{"formula": "trigonal CdSnMoO6", "sg": "P312", "xc": "PBE0@PBE", "theoretical smallest direct gap [eV]": 4.584}